DFT results

Task: estimate the r²SCAN ΔSCF on r²SCAN+rVV10 geometries result for a surface Ga atom (bonded to 3 O, and to C of the adsorbate; 1.8 Å below the adsorbate-free surface's top heavy atom) beside intact adsorbed CO on clean amorphous InGaZnO4 (coverage 0.86 per nm²) (remark: its lab check passed, but had no case like this; one small patch, and a learned potential made the glass; a bond of the surface opens).
Answer: core-level Ga 2p3/2 binding-energy shift (relative to the substrate's own line) -0.15 eV, initial-state part of the Ga 2p3/2 shift (relative to the substrate's own line) -0.01 eV and final-state (screening) part of the Ga 2p3/2 shift (relative to the substrate's own line) -0.14 eV